Relaxed structures from a DFT study of the etch step *GaCl + HCl(g) → *GaCl-Cl + H (on 1 P), where Cl is shared with Ga (HCl splitting its H-Cl bond; once the site has reacted with 1 HCl) on bare GaP(110)

They can include metastable forms and reference structures, such as a clean host or a free molecule. Learned potentials proposed many of the starting structures, and made any amorphous part.

A slab (Cl2Ga30H2P30), relaxed in r2SCAN+rVV10 with the first 24 atoms held:
64
Lattice="11.5331 0 0 0 10.8735 0 0 0 25" pbc="T T F"
P 1.923 1.507 6
P 5.767 1.509 6
P 9.61 1.507 6
P 1.922 6.945 6.001
P 5.767 6.945 6
P 9.611 6.945 6.001
Ga 0 0.376 6.609
Ga 3.845 0.375 6.609
Ga 7.688 0.375 6.609
Ga 0 5.812 6.609
Ga 3.845 5.813 6.609
Ga 7.689 5.813 6.609
Ga 1.923 2.694 8.055
Ga 5.767 2.695 8.055
Ga 9.611 2.694 8.055
P 0 4.058 8.123
P 3.844 4.06 8.124
P 7.689 4.06 8.124
Ga 1.922 8.131 8.055
Ga 5.767 8.131 8.055
Ga 9.611 8.131 8.055
P 0 9.496 8.125
P 3.844 9.496 8.125
P 7.689 9.496 8.125
P 1.92 1.372 10.03
P 5.763 1.35 10.022
P 9.616 1.37 10.047
Ga 7.692 5.447 10.048
Ga 11.528 5.437 10.042
Ga 3.845 5.457 10.038
P 1.915 6.823 10.049
P 9.616 6.824 10.046
Ga 7.702 10.869 10.044
P 5.769 6.833 10.056
Ga 0.005 10.859 10.068
Ga 3.826 10.858 10.066
Ga 5.756 2.74 11.918
P 11.527 4.039 11.943
P 3.831 4.061 11.945
Ga 1.919 2.674 12.006
Ga 9.618 2.665 12.04
P 7.7 4.045 11.965
Ga 1.915 8.132 12.046
Ga 9.651 8.131 12.04
P 0.013 9.535 12.014
P 3.826 9.522 11.999
P 7.701 9.47 11.959
Ga 5.736 8.14 12.062
Ga 7.865 0.29 13.502
Ga 3.844 5.803 13.472
Ga 7.688 5.813 13.466
Ga 11.529 5.778 13.466
Ga 0.052 0.291 13.725
Ga 3.635 0.123 13.825
P 5.754 1.266 13.803
P 9.641 1.538 14.142
P 1.911 1.632 14.074
P 1.913 6.899 14.079
P 5.768 6.926 14.101
P 9.614 6.923 14.084
H 5.865 2.143 14.907
Cl 3.545 9.757 15.727
H 1.686 9.739 15.773
Cl 0.299 9.757 15.781

A slab (Cl2Ga30H2P30), relaxed in r2SCAN+rVV10 with the first 24 atoms held:
64
Lattice="11.5331 0 0 0 10.8735 0 0 0 25" pbc="T T F"
P 1.923 1.507 6
P 5.767 1.509 6
P 9.61 1.507 6
P 1.922 6.945 6.001
P 5.767 6.945 6
P 9.611 6.945 6.001
Ga 0 0.376 6.609
Ga 3.845 0.375 6.609
Ga 7.688 0.375 6.609
Ga 0 5.812 6.609
Ga 3.845 5.813 6.609
Ga 7.689 5.813 6.609
Ga 1.923 2.694 8.055
Ga 5.767 2.695 8.055
Ga 9.611 2.694 8.055
P 0 4.058 8.123
P 3.844 4.06 8.124
P 7.689 4.06 8.124
Ga 1.922 8.131 8.055
Ga 5.767 8.131 8.055
Ga 9.611 8.131 8.055
P 0 9.496 8.125
P 3.844 9.496 8.125
P 7.689 9.496 8.125
Ga 7.696 -0.001 10.042
P 1.923 1.377 10.041
P 5.761 1.359 10.021
P 9.616 1.373 10.045
Ga 0.002 5.433 10.046
Ga 3.839 5.448 10.047
Ga 7.691 5.453 10.042
P 1.916 6.823 10.049
P 9.62 6.819 10.04
P 5.764 6.828 10.056
Ga 0.008 10.867 10.056
Ga 3.828 10.858 10.071
Ga 5.757 2.754 11.916
Ga 1.922 2.66 12.042
Ga 9.616 2.691 12.024
P 0.006 4.044 11.958
P 3.823 4.066 11.97
P 7.699 4.062 11.959
Ga 1.935 8.129 12.048
Ga 9.633 8.12 12.033
P 0.009 9.507 11.993
P 3.833 9.524 12.003
P 7.695 9.467 11.951
Ga 5.732 8.132 12.064
Ga 7.847 0.299 13.48
Ga 0.031 0.388 13.526
Ga 0.004 5.793 13.477
Ga 3.839 5.817 13.503
Ga 7.687 5.817 13.476
P 5.758 1.293 13.779
Ga 3.677 0.072 13.879
P 9.638 1.538 14.121
P 1.906 1.563 14.115
P 1.909 6.934 14.1
P 5.773 6.933 14.109
P 9.616 6.934 14.084
H 5.881 2.148 14.898
Cl 3.859 9.778 15.749
H 4.135 0.802 16.884
Cl 4.372 1.998 17.344

A slab (Cl2Ga30H2P30), relaxed in r2SCAN+rVV10 with the first 24 atoms held:
64
Lattice="11.5331 0 0 0 10.8735 0 0 0 25" pbc="T T F"
P 1.923 1.507 6
P 5.767 1.509 6
P 9.61 1.507 6
P 1.922 6.945 6.001
P 5.767 6.945 6
P 9.611 6.945 6.001
Ga 0 0.376 6.609
Ga 3.845 0.375 6.609
Ga 7.688 0.375 6.609
Ga 0 5.812 6.609
Ga 3.845 5.813 6.609
Ga 7.689 5.813 6.609
Ga 1.923 2.694 8.055
Ga 5.767 2.695 8.055
Ga 9.611 2.694 8.055
P 0 4.058 8.123
P 3.844 4.06 8.124
P 7.689 4.06 8.124
Ga 1.922 8.131 8.055
Ga 5.767 8.131 8.055
Ga 9.611 8.131 8.055
P 0 9.496 8.125
P 3.844 9.496 8.125
P 7.689 9.496 8.125
Ga 7.697 -0.001 10.042
P 1.924 1.376 10.04
P 5.761 1.359 10.021
P 9.616 1.373 10.045
Ga 0.003 5.434 10.045
Ga 3.839 5.448 10.046
Ga 7.691 5.452 10.042
P 1.917 6.823 10.048
P 9.62 6.819 10.04
P 5.765 6.828 10.056
Ga 0.008 10.866 10.056
Ga 3.829 10.857 10.072
Ga 5.758 2.753 11.917
P 7.696 9.466 11.95
Ga 1.923 2.66 12.04
Ga 9.617 2.691 12.024
P 0.007 4.045 11.957
P 3.825 4.066 11.97
P 7.7 4.062 11.959
Ga 1.937 8.129 12.048
Ga 9.634 8.12 12.033
P 0.01 9.506 11.993
P 3.834 9.525 12.006
Ga 5.733 8.132 12.064
Ga 7.849 0.298 13.479
Ga 0.033 0.389 13.524
Ga 0.005 5.793 13.477
Ga 3.84 5.816 13.503
Ga 7.689 5.817 13.476
P 5.76 1.292 13.781
Ga 3.677 0.074 13.881
P 9.64 1.538 14.12
P 1.905 1.566 14.114
P 1.91 6.934 14.099
P 5.774 6.932 14.109
P 9.617 6.933 14.084
H 5.885 2.147 14.9
Cl 3.851 9.789 15.757
H 4.065 0.843 16.881
Cl 4.277 2.052 17.317

A slab (Cl2Ga30H2P30), relaxed in r2SCAN+rVV10 with the first 24 atoms held:
64
Lattice="11.5331 0 0 0 10.8735 0 0 0 25" pbc="T T F"
P 1.923 1.507 6
P 5.767 1.509 6
P 9.61 1.507 6
P 1.922 6.945 6.001
P 5.767 6.945 6
P 9.611 6.945 6.001
Ga 0 0.376 6.609
Ga 3.845 0.375 6.609
Ga 7.688 0.375 6.609
Ga 0 5.812 6.609
Ga 3.845 5.813 6.609
Ga 7.689 5.813 6.609
Ga 1.923 2.694 8.055
Ga 5.767 2.695 8.055
Ga 9.611 2.694 8.055
P 0 4.058 8.123
P 3.844 4.06 8.124
P 7.689 4.06 8.124
Ga 1.922 8.131 8.055
Ga 5.767 8.131 8.055
Ga 9.611 8.131 8.055
P 0 9.496 8.125
P 3.844 9.496 8.125
P 7.689 9.496 8.125
P 5.774 1.357 10.032
P 9.62 1.367 10.049
Ga 3.836 5.446 10.043
Ga 7.701 5.453 10.042
Ga 11.516 5.451 10.031
P 1.914 6.818 10.043
P 5.766 6.812 10.042
P 9.613 6.839 10.039
Ga 7.702 10.864 10.046
Ga 3.835 0.008 10.057
P 1.92 1.378 10.057
Ga 0.012 10.857 10.065
Ga 5.76 2.775 11.907
P 3.836 4.086 11.939
P 11.518 4.08 11.932
P 3.845 9.418 11.911
P 7.678 9.439 11.944
Ga 1.922 2.731 12.012
Ga 9.618 2.696 12.02
P 7.708 4.08 11.963
P 0.042 9.482 12.003
Ga 1.93 8.037 12.094
Ga 5.757 8.042 12.079
Ga 9.641 8.117 12.054
H 3.818 10.217 13.081
Ga 0.015 0.34 13.549
Ga 7.827 0.252 13.473
Ga 0.022 5.782 13.516
Ga 7.692 5.825 13.514
Ga 3.868 5.554 13.767
P 5.87 1.488 13.908
P 9.616 1.507 14.105
P 1.951 6.872 14.133
P 5.761 6.908 14.125
P 9.631 6.936 14.101
P 1.608 1.873 14.167
H 6.479 2.459 14.737
Ga 3.718 1.581 15.009
Cl 4.04 3.937 15.54
Cl 3.962 0.602 16.902
